First-principles data

When gaseous As(CF3)3 (name: tris(trifluoromethyl)arsine) is calculated with binary-encounter-Bethe (BEB) theory on G0W0 levels//ωB97X-D3(BJ) (remark: not checked against measurements), the total EI cross section (100 eV) is 17.6 Å², the total EI cross section (200 eV) is 16.1 Å², the total EI cross section (500 eV) is 10.7 Å² and the total EI cross section (1000 eV) is 6.79 Å². We ran ωB97X-D3(BJ) on the gas-phase proton-transfer reaction InF3 + CH3CH2OH → In(CH3CH2O)F2 + HF and found that its distance between the newly bonded In and O atoms in the first product is 1.95 Å, its MBO of the newly formed In–O bond in product 1 is 1.02, its q_Hirshfeld(In) in product 1 is 0.89 e, its H-F distance (new bond, second product) is 0.93 Å and its Mayer bond order of the second product's new hydrogen–fluorine bond is 0.97. We ran HSE06 on interstitial O near the interface of amorphous Al2O3 on bixbyite In2O3(001) (7.5 Å into the bixbyite In2O3 from interface 1, bonded to 1 In + 2 O at charge +2, bonded to 4 In at charge -2) (remark: one site in one model; the defect moves or rebonds away from this site; its depth differs with its charge; this method missed its lab check) and found that its 0/-2 ionization level above the VBM of bixbyite In2O3 is 2.42 eV, its transition level below conduction band of bixbyite In2O3 (0/-2) is 0.18 eV, its thermodynamic transition level ε(0/-2) relative to the valence band maximum of amorphous Al2O3 is 2.52 eV and its E_CBM(a-Al2O3) − ε(0/-2) is 2.92 eV. When the recoil ejection of AlBr from the surface of clean Al(111) + 4.8 Br/nm² (kick along the outward normal to the group AlBr as a whole with ligands that it shared with its neighbours, which has 7 Al-Al and 1 Br-Al bonds to the surface and whose Al lies 3.38 Å below the highest atom, 0.83 nm² cell at 0 K) is calculated with r2SCAN, the mean length of its Al–Al bonds with the surface prior to the kick is 2.82 Å, the d(Br–Al) for the bond to the surface before the kick is 2.49 Å, the intra-group Al-Br bond length in the unkicked structure is 2.54 Å, the Q_Bader(group) before recoil is -0.41 e, the Bader partial charge on the recoil aluminum atom before it is kicked is 0.42 e and the average QTAIM charge of the Al atoms directly bonded to it before the impulse is 0.08 e.